DFT results

crystal	case	functional	remark	result
InAs (F-43m) at a substitutional Mn doping level of 5.6×10²⁰ cm⁻³ (In-site dopant fraction x = 3.12%)	periodically repeated neutral impurity, at the pure host's r2SCAN+rVV10 lattice constants, SOC not included	TASK on r2SCAN geometries	not checked against measurements	shift of the valence band edge on doping (aligned at the host's cores) 0.056 eV; spectral weight kept by the valence band edge 91 %; share of the valence band edge on Mn 5.0 %; spin splitting of the valence band edge (minority minus majority) -0.219 eV; shift of the conduction band edge on doping (aligned at the host's cores) 0.099 eV; spectral weight kept by the conduction band edge 96 %
CO2* → CO* + O* over Ru(10-15) with a CO precoverage of 8.9 per nm²	1.35 nm² surface supercell	rev-vdW-DF2	the layer rearranges into a higher form than its reference, and a lower one may exist; the search may have missed a lower arrangement of the layer	O-C distance in the transition state (breaking bond) 1.90 Å; magnitude of the transition state's imaginary frequency (rigid slab) 416 cm-1; net Bader charge on the adsorbate in the transition state -1.14 e; zero-point correction to the forward barrier -0.06 eV